Computed values

We ran r2SCAN+rVV10 on Y2FeB (space group R3m) and found that its volume dependence of the magnetic moment, ∂ln m/∂ln V is 1.61 and its bulk modulus B is 59.9 GPa.
When Cs2VI5Cl (space group Cm) is calculated with HSE06, the maximum absolute site-projected moment within V spheres is 1.55 μ_B and the maximum absolute site-projected moment within I spheres is 0.21 μ_B.
We ran r²SCAN on Ti4PN2S (space group P-6m2) and found that its second-order elastic constant C11 is 346 GPa, its second-order elastic constant C12 is 103 GPa, its second-order elastic constant C13 is 132 GPa, its second-order elastic constant C33 is 382 GPa and its second-order elastic constant C44 is 164 GPa.
When Y6CoTe2 (space group Amm2) is calculated with r2SCAN+rVV10, the distance between the nearest yttrium and cobalt atoms is 2.76 Å and the distance between the nearest yttrium and tellurium atoms is 3.21 Å.
When ScRhAl (space group P-62m) is calculated with r²SCAN, the average QTAIM atomic volume of Sc is 10.9 Å3, the average QTAIM atomic volume of Rh is 30.1 Å3 and the average QTAIM atomic volume of Al is 9.9 Å3.
When La2CuInSe4 (space group Cmcm) is calculated with r2SCAN+rVV10 shifted to the HSE06 gap, the RI at 589 nm (along a) is 3.17, the refractive index nb at 589 nm is 3.03 and the refractive index nc at 589 nm is 3.12.
When AgBiPdF6 (space group P4_2nm) is calculated with r²SCAN, the density of states effective mass for electrons is 20 m₀, the conduction band effective density of states Nc at room temperature is 2.3e+21 per cm³, the gap to the next-higher conduction band in the same spin channel is 0.00 eV, the hole mass is 9.8 m₀, the hole density-of-states effective mass is 8.2 m₀ and the VB effective density of states at room temperature is 5.9e+20 per cm³.
We ran r²SCAN on Mg2Pd2Au7 (space group Immm) and found that its cell volume per atom is 17.7 Å³ per atom.
When Mg5In2Sn (space group Immm) is calculated with r²SCAN, the shear modulus of elasticity is 23.5 GPa, the Young's modulus E is 60.6 GPa, the ν is 0.29, the ρ is 4.33 g/cc, the bulk modulus B is 47.6 GPa and the Ranganathan–Ostoja-Starzewski anisotropy index is 0.09.
We ran r2SCAN+U on SrCuPdF6 (space group C2) and found that its on-site magnetic moment m_Cu is 0.82 μ_B and its on-site magnetic moment m_Pd is 1.42 μ_B.
We ran r²SCAN on Mg4Ni2Sn5 (space group P2/m) and found that its Fermi-level DOS including spin-orbit effects is 0.34 per eV per atom.
When Zr2GaBi3 (space group P-4m2) is calculated with r²SCAN, the mean interband ε″ (800–2500 nm) is 24.
We ran r²SCAN on Ba5Si4 (space group C2/m) and found that its imaginary part of the dielectric constant due to interband transitions at 3 eV is 11 and its imaginary part of the dielectric constant due to interband transitions at 5 eV is 6.2.
We ran r²SCAN on CsH2 (space group C2/m) and found that its Cs 5p PDOS per atom integrated over occupied states is 6.0, its cesium 5p band centre (filled states only, valence band top at zero) is -8.35 eV, its H 1s PDOS per atom integrated over occupied states is 1.3 and its hydrogen 1s band centre (filled states only, valence band top at zero) is -2.79 eV.
When PtAgB (space group R-3m) is calculated with r²SCAN, the formation enthalpy is -0.11 eV per atom.
We ran r²SCAN on Cu2RhGa (space group P4/mmm) and found that its formation enthalpy is -0.33 eV per atom.
We ran r2SCAN+rVV10 on C2H12N2O16S3U2 (space group P1) and found that its average QTAIM atomic volume of N is 13.1 Å3, its average QTAIM atomic volume of H is 4.4 Å3, its average QTAIM atomic volume of U is 14.6 Å3, its average QTAIM atomic volume of C is 10.0 Å3, its average QTAIM atomic volume of S is 3.5 Å3 and its average QTAIM atomic volume of O is 15.8 Å3.
When La2Rh2Ag (space group Immm) is calculated with r²SCAN, the silver electric field gradient (Vzz) is 15.2 ×10²¹ V/m² and the EFG asymmetry (Ag) is 0.61.
We ran r²SCAN on Mn3Pd4Al (space group I4/mmm) and found that its R(450 nm) is 56 %, its R(550 nm) is 55 %, its R(633 nm) is 56 % and its R(650 nm) is 57 %.
We ran r²SCAN on the Mössbauer signal from 119Sn nuclei in SrIrZnSn (space group R3m) and found that its Sn isomer shift relative to CaSnO3 or SnO2 is 1.79 mm/s, its electric quadrupole splitting at the tin nucleus is -0.20 mm/s, its tin electric field gradient (Vzz) is 2.45 ×10²¹ V/m² and its EFG asymmetry (Sn) is 0.00.
We ran r2SCAN+rVV10 on BaLaS2F (space group P4/nmm) and found that its hydrostatic pressure coefficient of the energy gap is -56.1 meV/GPa, its calculated band gap volume deformation potential is 3.13 eV, its calculated volume deformation potential of the minimum direct band gap is 3.13 eV and its bulk modulus B is 55.8 GPa.
We ran r²SCAN on TiGeO4 (space group Cmmm) and found that its distance between the nearest germanium and oxygen atoms is 1.89 Å and its distance between the nearest titanium and oxygen atoms is 1.93 Å.
When Sr2Fe2OSe2F2 (space group I4/mmm) is calculated with r²SCAN, the density of states effective mass for electrons is 8.9 m₀, the conduction band effective density of states Nc at room temperature is 6.7e+20 per cm³, the gap to the next-higher conduction band in the same spin channel is 0.50 eV, the hole mass is 5.7 m₀, the hole density-of-states effective mass is 6.6 m₀ and the VB effective density of states at room temperature is 4.3e+20 per cm³.
We ran r²SCAN on Rh6Pt (space group C2/m) and found that its cell volume per atom is 13.9 Å³ per atom.